Computed values

formula	system	functional	remark	out-of-plane IR intensity per cell [km/mol]
alpha-cristobalite SiO$_{2}$ (101) surface carrying 4.9 × 10¹⁴ single silanols/cm²	band of the antisymmetric deformation of CH3 bonded to C (2 modes per cell) at the reacting site after the step O-MoCl4* + BEt3 → O-MoEtCl3* + BEt2Cl (earlier: MoCl5 binds at O-H and loses Cl as HCl), 1.6 nm² surface cell	GGA-PBEsol	not checked against measurements; the product may have lower forms	0.1